{"formula": "Pd7Au", "sg": "Fm-3m", "case": "Co substituting for Pd (next to 2 Au and 10 Pd), 1 in 28", "xc": "PET-OMat-S (machine-learned potential)", "energy of substitution [eV]": 0.12}
{"formula": "rubidium calcium fluoride", "sg": "P4/mbm", "case": "(100) facet, 12.5-Å-thick slab", "xc": "r2SCAN", "ionization potential [eV]": 7.67}
{"formula": "NbMo", "sg": "P4/nmm", "case": "(100) surface, 9.0 Å film", "xc": "rVV10", "E_vac − EF [eV]": 4.65}
{"formula": "Zr4MoGe3", "sg": "I4/mcm", "xc": "PBEsol", "density of states N(E) averaged over approximately EF ± 0.4 eV [states/eV per atom]": 0.627, "modulus of rigidity (Hill average) [GPa]": 76.88, "E_VRH [GPa]": 197.4, "C11 [GPa]": 284.4, "C12 [GPa]": 112.3, "C13 [GPa]": 74.47}
{"formula": "MoIr5Al4", "sg": "P4/mmm", "case": "neutral Al antisite on the Mo site, 40-site supercell", "xc": "PBEsol", "density of states N(E) averaged over approximately EF ± 0.4 eV [states/eV per atom]": 0.304}
{"formula": "HfNbSn2S8", "sg": "Pm", "case": "nanosheet, 2-layer stack", "xc": "r2SCAN+D3(BJ)", "energy of cleavage [J/m²]": 0.35}
{"formula": "magnesium chromate", "sg": "C2/m", "case": "P substituting for O (site 3 of 5), 1 out of 32", "xc": "r2SCAN+rVV10", "energy of substitution [eV]": 4.12}
{"formula": "Sn2Si3C2Ge3", "sg": "C2", "case": "neutral Ge antisite on the C site, 30-site supercell", "xc": "PBEsol", "density of states N(E) averaged over approximately EF ± 0.4 eV [states/eV per atom]": 0.128}
{"formula": "Ca2AuBi", "sg": "Fm-3m", "case": "(110) surface, 5.3 Å film", "xc": "LAK", "ionization potential [eV]": 3.33}
{"formula": "Ti3Fe2Cu", "sg": "P4/mmm", "xc": "LDA", "density of states N(E) averaged over approximately EF ± 0.4 eV [states/eV per atom]": 0.764}
{"formula": "Fe3Al2B2", "sg": "Cmmm", "case": "(110) surface, 8.5 Å film", "xc": "optB88-vdW", "net magnetic moment μ [μ_B/atom]": 0.53}
{"formula": "TaIr7", "sg": "Fm-3m", "case": "neutral C at an interstitial site, 32-site supercell", "xc": "OFR2", "density of states N(E) averaged over approximately EF ± 0.4 eV [states/eV per atom]": 0.713}
{"formula": "HgGaTeI", "case": "Cd substituting for Ga in a sheet, 1 in 9", "xc": "r2SCAN", "length of lattice vector a [angstrom]": 4.207, "geometric thickness (center to center of the outermost atoms) [angstrom]": 5.608, "mean distance between the dopant and its 4 nearest neighbours [angstrom]": 2.802, "areal strain based on area per atom [%]": 2.133}
{"formula": "V5B2Ge", "sg": "I4/mcm", "case": "neutral V vacancy (14-fold site), 32-atom cell, from the pure elements", "xc": "SOGGA11", "remark": "doubtful: it includes the strain energy of another functional's geometry", "defect formation enthalpy ΔHf [eV]": 2.27}
{"formula": "Nb2MoSe2Te4", "sg": "P3m1", "case": "Sb substituting for Te (site 3 of 4), 1 in 16", "xc": "optB88-vdW", "remark": "doubtful: it includes the strain energy of another functional's geometry", "energy of substitution [eV]": 1.03}
{"formula": "NbW3S2Se6", "sg": "Imm2", "case": "Ga substituting for W (next to 6 Se), 1 in 6", "xc": "PET-OMAD-S (machine-learned potential)", "remark": "doubtful: it includes the strain energy of another functional's geometry", "energy of substitution [eV]": 3.41}